According to DFT-HSE06, CaCo2O4 (P2_1/m, No. 11) has a calculated min. direct gap of 4.15 eV. According to DFT-HSE06, HgZnSnO4 (P4_122, No. 91) has a calculated min. direct gap of 1.81 eV and a calculated band gap in the presence of spin-orbit coupling of 1.76 eV. According to DFT-r2SCAN, LaYScAlO6 (P4_2/n, No. 86) has a calculated min. direct gap of 4.84 eV. At the DFT-HSE06 level, Ni2SiO4 (Fd-3m) shows a calculated min. direct gap of 5.26 eV. According to DFT-HSE06, MgIn2F4 (P4_2/mbc, No. 135) has a calculated min. direct gap of 2.22 eV and a calculated band gap in the presence of spin-orbit coupling of 2.15 eV. At the DFT-HSE06 level, TlInTeO6 (P321, No. 150) shows a calculated min. direct gap of 1.89 eV and a calculated band gap in the presence of spin-orbit coupling of 1.89 eV. According to DFT-HSE06, Al2VO4 (P4_122, No. 91) has a calculated min. direct gap of 3.20 eV. At the r2SCAN+rVV10 level, TeO3 (Im-3, No. 204) shows a calculated min. direct gap of 1.91 eV.